First-principles data

| Formula | Space group | System | Method | Remark | Result |
|---|---|---|---|---|---|
| monoclinic ordered In0.125Al0.875N | Cm | molybdenum on the indium site, an ordered alloy, with chemical potentials relative to the elements of -1.07 eV for Mo and 0 eV for In | r²SCAN with HSE06 band edges | an unsure finite-size correction; not checked against measurements | formation energy with Fermi level at valence band top (charge +3) -3.80 eV |
| tetragonal YNi4P2 | P42/mnm | r2SCAN structure | LAK + Boltzmann transport with a constant mean free path | the same calculation in r2SCAN missed its lab check | ordinary weak-field Hall coefficient at 295 K (negative if electron-like) (field along a) 0.887 ×10⁻¹⁰ m³/C; ordinary weak-field Hall coefficient at 295 K (negative if electron-like) (field along c) 6.40 ×10⁻¹⁰ m³/C; ordinary weak-field Hall coefficient at 295 K (negative if electron-like) (averaged over directions) 2.73 ×10⁻¹⁰ m³/C |
| amorphous Si3N4 with 4.3 NH2 and 4.3 NH per nm² | - | reaction N-[C4H8O]* + RuCp2 → N-Ru(C5H5)* + [C4H8O]C5H5* (RuCp2 = bis(cyclopentadienyl)ruthenium) at a full inhibitor layer of butanal (bound by butanal → C4H8O*; 0.9 per nm²), 1.16 nm² cell | HSE06-D3(BJ)//r²SCAN+rVV10 | not checked against measurements; its edge-sharing tetrahedra may be unusually reactive; one patch of a glass that a learned potential made; the slab has a lower form | reaction energy (from the separated reactants to the adsorbed products) 1.97 eV |
| formation of the SbFBr⁺/F⁻ ion pair in electron collisions with free SbF2Br molecules | - | - | B2GP-PLYP-D3(BJ)//ωB97X-D3(BJ) | not checked against measurements | thermochemical threshold energy at 0 K 9.65 eV |
| a regular Zn-O bond near the interface of amorphous HfO2 on amorphous InGaZn4O7 | - | 1.9 Å into the amorphous InGaZn4O7 from interface 2, total charge 0, reaction: Zn-O + H2O → Zn-OH + H-O | r2SCAN | one path at one site in one model; not checked against measurements | energy of the initial state relative to the neutral site alone and H2O in the gas -0.56 eV; energy of the transition state relative to the neutral site alone and H2O in the gas 0.27 eV; energy of the final state relative to the neutral site alone and H2O in the gas -0.10 eV |
| θ-CuAl2 with S substituted on Cu sites at the (112)[1-10] symmetric tilt grain boundary | - | substituting on the most open Cu site, one solute atom per 0.83 nm² | r2SCAN | not checked against measurements; the solute relaxes over 1 Å off that site | segregation energy from a substitutional site in bulk CuAl2 (negative if bound) -0.68 eV |
| BH* on O-precovered Mo(110), 8.0 O nm⁻² | - | 1.12 nm² cell | rev-vdW-DF2 | - | net Bader charge on the adsorbate -0.46 e; work function change on adsorption 0.20 eV; highest harmonic wavenumber of the adsorbate 2514 cm-1 |
| gaseous PhCN | - | name: benzonitrile | binary-encounter-Bethe (BEB) theory on Hartree-Fock orbitals with an ωB97M-V threshold | not checked against measurements | electron energy at the peak of the ionization cross section 78 eV |
| Al(CH3CH(CH2)CH3)2(Me-amd) adsorbed on Al/Sc-terminated Al3Sc(111) | - | Me-amd: N,N'-dimethylacetamidinate | detailed balance with unit sticking on r²SCAN+rVV10//rev-vdW-DF2 | the same calculation in rev-vdW-DF2 missed its lab check on binding energies | log10 of the desorption rate constant in s⁻¹ (200 °C) 4.7; log10 of the desorption rate constant in s⁻¹ (300 °C) 7.5; log10 of the desorption rate constant in s⁻¹ (400 °C) 9.5 |
| V + Pt system (two neutral atoms in free space) | - | lowest electronic state found, positive if the Pt end is positive | scalar-relativistic r²SCAN | - | dipole moment (1.3 Å apart) 0.37 D; dipole moment (1.4 Å apart) 0.06 D; dipole moment (1.5 Å apart) -0.23 D; dipole moment (1.6 Å apart) -0.55 D; dipole moment (1.8 Å apart) -1.54 D; dipole moment (2 Å apart) -2.95 D |
| trigonal Ta2N (tantalum heminitride) | P-3m1 | randomly distributed B_N substitutional defects, 12.1 per 100 lattice sites, or 36% of the N sites | PBEsol | - | density 15.3 g/cm³; volume change from the perfect crystal with as many sites (uncertain by 0.5 points or more) 2.8 % |
| Si3Ge (P-4m2) with Sn on 3.12% of the Ge sites (3.8×10²⁰ cm⁻³) | - | ordered alloy, periodic array of neutral dopants, at the undoped r2SCAN lattice, no spin-orbit coupling | LAK on r²SCAN geometries | not checked against measurements | energy of the conduction valley at 0.33 of the way from Γ to Z relative to the band edge (undoped host) 0.156 eV; change on doping in the energy of the conduction valley at 0.33 of the way from Γ to Z relative to the band edge 0.004 eV |